Task: estimate the DD-PBE0 on HSE06 geometries result for Al on Si's site next to Be on Si's site in 4H-SiC (P63mc) (4H polytype, charge -1, spin 1, on the hexagonal site of Si and the hexagonal site of Si, about C1 symmetry, nucleus: Be with 3 C at 1.78 to 1.90 Å, part of the defect, 2.19 Å from the atom with the most spin) (remark: the ground state is unsure; the sign means little, as η is near 1).
Answer: quadrupole interaction constant eQV_zz/h for ⁹Be -1.22 MHz